First-principles data

At the DFT-r2SCAN level, F segregant at the Ti-terminated Cu(111)/TiN(111) coincidence interface (minimum-energy site, areal solute density 1/0.66 nm⁻², commensurate 4:3 surface cells, θ = 30°, ε(TiN) = -2.4%, -2.4%) (remark: an idealized interface, with no sites tried inside the TiN) shows a shortest F-Ti distance from the solute of 2.01 angstrom, a shortest F-Cu distance from the solute of 2.23 angstrom, a shortest F-N distance from the solute of 2.49 angstrom, a Bader charge of solute F of -0.82 e, a Hirshfeld spin moment of the F solute of 0.00 Bohr magnetons and a F solute Voronoi volume of 12.3 Å^3.